Crystal  Symmetry  Theory  Remark  Net magnetic moment [μB per atom]
Mg$_2$Zr  C2/m  DFT (r2SCAN)  -  0.00
Ge$_2$Te$_3$  P-31c  DFT (r2SCAN)  -  0.00
Y$_7$Al$_{24}$VO$_{48}$  P1  DFT (r2SCAN)  the magnetic order is undecided  0.03
Ca$_3$PdN  Pm-3m  DFT (r2SCAN)  -  0.00